First-principles data

| Formula | Space group | Functional | Result |
|---|---|---|---|
| Cs2MgMnH6 | P-3m1 | DFT-r2SCAN | electron density of states mass 3.1 m_e; effective density of conduction states at 300 K 1.4e+20 per cm³; distance to the next conduction band of its spin 0.46 eV; hole density of states mass 23 m_e; effective density of valence states at 300 K 2.7e+21 per cm³; distance to the next valence band of its spin 0.41 eV |
| F6 K2 Pu1 | Immm | r2SCAN+U | mean Bader charge (K) 0.90 e; mean Bader charge (Pu) 2.78 e; mean Bader charge (F) -0.76 e |
| Al2 Ir2 Mn1 Ni1 V2 | P-4m2 | DFT-r2SCAN | interband ε2 (0.5 eV) 74; interband ε2 (0.75 eV) 45; interband ε2 (1 eV) 29; interband ε2 (1.25 eV) 20; interband ε2 (1.5 eV) 21; interband ε2 (2 eV) 19 |
| C9H20N4 | Cmc2_1 | r2SCAN+rVV10 | electrons per atom (filled shells, C 2p) 3.0; band centre from the valence band top (filled shells, C 2p) -4.68 eV; electrons per atom (filled shells, H 1s) 0.6; band centre from the valence band top (filled shells, H 1s) -5.01 eV; electrons per atom (filled shells, N 2p) 3.4; band centre from the valence band top (filled shells, N 2p) -4.59 eV |
| C10H13ClO2 | P2_1 | r2SCAN+rVV10 | distance to the next valence band 0.00 eV |
| Hf3 O8 Sn1 | P2 | DFT-r2SCAN | electron mass (at 34° from the normal to the ab plane) 0.95 m_e; electron mass (along b) 0.96 m_e; electron mass (at 34° from a) 1.9 m_e |
| Pd4CuAu3 | I4/mmm | DFT-r2SCAN | field gradient Vzz (Pd) -2.31 ×10²¹ V/m²; field gradient's asymmetry (Pd) 0.74; quadrupole coupling size (Pd) 36.8 MHz; highest NQR line (Pd) 10.2 MHz; field gradient Vzz (Cu) -0.39 ×10²¹ V/m²; field gradient's asymmetry (Cu) 0.00 |
| CaMg3GeN4 | I41/a | DFT-r2SCAN | gap slope with pressure 44.0 meV/GPa; calculated gap slope with log volume -5.09 eV; calculated least direct gap slope with log volume -5.21 eV; hydrostatic bulk modulus 116 GPa |
| C13H22N2O2 | P-1 | r2SCAN+rVV10 | electrons per atom (filled shells, C 2p) 2.8; band centre from the valence band top (filled shells, C 2p) -4.44 eV; electrons per atom (filled shells, H 1s) 0.7; band centre from the valence band top (filled shells, H 1s) -4.71 eV; electrons per atom (filled shells, O 2p) 4.7; band centre from the valence band top (filled shells, O 2p) -2.61 eV |
| Ce2Ac2O7 | Fd-3m | r2SCAN shifted to the HSE06 gap | onset of direct absorption at 10 per μm 4.41 eV; direct absorption at 589 nm 0.00 per μm; efficiency of an ideal solar cell 0.5 μm thick by direct absorption 0.0 % |
| Ag1 Al7 La2 | P4mm | DFT-r2SCAN | width of hyperbolic range 0.00 eV; mean interband ε2 from 800 to 2500 nm 51 |
| Co1 La4 Pt1 | C2/c | DFT-r2SCAN | mean Bader charge (La) 1.03 e; mean Bader charge (Co) -1.80 e; mean Bader charge (Pt) -2.33 e |
| Al3 N2 Y9 | P-3m1 | DFT-r2SCAN | electrons outside the atoms per formula unit 0.67 |
| Cr5 Nb1 V4 | P4/mmm | DFT-r2SCAN | volume 13.3 Å³/atom |
| Fe1 Ir1 O5 | P-1 | r2SCAN+U | electrons per atom (filled shells, Fe 3d) 5.6; band centre from the Fermi level (filled shells, Fe 3d) -5.92 eV; electrons per atom (filled shells, Ir 5d) 5.9; band centre from the Fermi level (filled shells, Ir 5d) -5.58 eV; electrons per atom (filled shells, O 2p) 4.8; band centre from the Fermi level (filled shells, O 2p) -3.49 eV |
| BaGeTeO6 | P312 | DFT-r2SCAN | electrons per atom (filled shells, Te 5s) 0.7; band centre from the valence band top (filled shells, Te 5s) -9.01 eV; electrons per atom (filled shells, Te 5p) 1.3; band centre from the valence band top (filled shells, Te 5p) -4.64 eV; electrons per atom (filled shells, O 2p) 5.1; band centre from the valence band top (filled shells, O 2p) -1.86 eV |
| Pt1 Si1 Ti1 | P2_1/m | DFT-r2SCAN | mean interband ε2 from 800 to 2500 nm 28 |
| Cl6 K1 Li2 Y1 | R3 | r2SCAN+rVV10 | mean electron effective mass 11.00 m_e |
| Cs3 Cu2 P2 Rb1 | Pm | r2SCAN+rVV10 | distance to the next valence band 0.65 eV |
| SrHfS3 | P21/m | DFT-r2SCAN | volume 24.5 Å³/atom |
| Ca1 Pd4 Sc3 | P4/mmm | DFT-r2SCAN | states at the Fermi level per eV per atom of its element (Ca 3d) 0.46; states at the Fermi level per eV per atom of its element (Sc 3d) 0.66; states at the Fermi level per eV per atom of its element (Pd 4d) 0.14 |
| La2RuInC | P4/mmm | DFT-r2SCAN | absorption of a small sphere in water (400 to 700 nm) 21 μm²/μm³; absorption of a small sphere in water (700 to 1350 nm) 5.6 μm²/μm³ |
| Al1 In3 Sr3 | C2/m | DFT-r2SCAN | mean Bader basin volume (Sr) 22.9 Å³; mean Bader basin volume (In) 43.9 Å³; mean Bader basin volume (Al) 26.3 Å³ |
| Ag1 S6 Ti3 | R-3 | DFT-r2SCAN | formation energy -1.35 eV/atom |
| cubic perovskite cesium tin triiodide | - | r2SCAN+rVV10 | band centre from the valence band top (filled shells, I 5p) -3.26 eV |
| P6 Sn2 Sr5 | Pbam | r2SCAN+rVV10 | volume 26.7 Å³/atom |
| Fe4 Pt1 Ta1 | F-43m | DFT-r2SCAN | shear modulus 106 GPa; Young's modulus 273 GPa; Poisson ratio 0.29; density 12.7 g/cm³; hydrostatic bulk modulus 215 GPa; universal anisotropy index 0.29 |
| Cs3 Ho1 Sc2 Te6 | C2/m | r2SCAN+rVV10 shifted to the HSE06 gap | refractive index at 589 nm (perpendicular to the ab plane) 2.74; refractive index at 589 nm (along b) 3.12; refractive index at 589 nm (along a) 3.12 |
| Li1 Na1 O1 | P4/nmm | DFT-r2SCAN | quadrupole coupling size (Li) 0.053 MHz; highest NQR line (Li) 0.026 MHz; field gradient Vzz (O) 0.73 ×10²¹ V/m²; field gradient's asymmetry (O) 0.00; quadrupole coupling size (O) 0.455 MHz; highest NQR line (O) 0.136 MHz |
| La1 Mg2 Ni8 Y1 | R3m | DFT-r2SCAN | magnetisation 0.079 T; spin polarisation at Fermi level -45 % |
| Br4 Fr5 I1 | Immm | r2SCAN + SOC | valence spin splitting 0.00 meV; valence spin splitting coefficient α 0.00 eV Å; conduction spin splitting 0.00 meV; conduction spin splitting coefficient α 0.00 eV Å |
| AcMgGeBr | R-3m | DFT-HSE06 | calculated least direct gap 1.56 eV; calculated band gap with spin-orbit coupling 1.31 eV; calculated least direct gap with spin-orbit coupling 1.56 eV |